Calculated properties

r2SCAN meta-GGA predicts that Fe incorporated on the Cu sublattice in cubic Cu3AsS4 (P-43m) (1-in-12 replacement) has an electronic DOS in a window of about ±0.4 eV centered on the Fermi energy of 0.299 states/eV per atom, a spin polarization near EF of 5.01 %, a net spin magnetic moment per cell of 3.807 μ_B and a max. atomic spin moment ms of 3.261 μ_B.
HSE06 hybrid DFT predicts that orthorhombic HfZr2TiO8 (Imm2) (remark: doubtful: it includes the strain energy of another functional's geometry) has a formation energy per atom of -3.5 eV per atom.